DFT results

* Ba3Ga4O9 in No. 2: r2SCAN meta-GGA second-order elastic constant C11 116 GPa, second-order elastic constant C12 52.3 GPa, second-order elastic constant C13 65.9 GPa, second-order elastic constant C22 126 GPa, second-order elastic constant C23 52.1 GPa, second-order elastic constant C33 127 GPa